According to DFT (r2SCAN), AuAg3Ba2 (Fmmm) has a N(EF) with SOC of 0.35 per eV per atom. At the r2SCAN+rVV10 level, InCu2Te2S (Cc) shows an average QTAIM atomic volume of Cu of 15.4 Å³, an average QTAIM atomic volume of In of 22.1 Å³, an average QTAIM atomic volume of Te of 35.3 Å³ and an average QTAIM atomic volume of S of 24.9 Å³. At the hybrid DFT (HSE06) level, Co2Na4K2O5 (P4_2/mnm) shows a largest unsigned sphere-projected magnetic moment among cobalt sites of 2.37 μB and a largest unsigned sphere-projected magnetic moment among oxygen sites of 0.16 μB. At the r2SCAN+U+rVV10 level, NiCu2Rb2Cl6 (P-1) shows an average QTAIM atomic volume of Rb of 27.4 Å³, an average QTAIM atomic volume of Cu of 15.3 Å³, an average QTAIM atomic volume of Ni of 10.2 Å³ and an average QTAIM atomic volume of Cl of 28.2 Å³. According to DFT (r2SCAN), GaPdCoSc (F-43m) has an average QTAIM atomic volume of Sc of 9.8 Å³, an average QTAIM atomic volume of Co of 15.0 Å³, an average QTAIM atomic volume of Pd of 19.7 Å³ and an average QTAIM atomic volume of Ga of 14.9 Å³. According to r2SCAN+rVV10, OsTl3Br7 (P1) has a magnitude of the Os spin magnetic moment with spin-orbit coupling of 1.06 μB. At the DFT (r2SCAN) level, AgRb4F5 (I4) shows an atomic volume of 20.7 Å³/atom. According to hybrid DFT (HSE06), SrCaMg2Cl8 (P2/m) has a calculated minimum direct band gap of 6.14 eV and a calculated SOC-corrected band gap of 6.10 eV.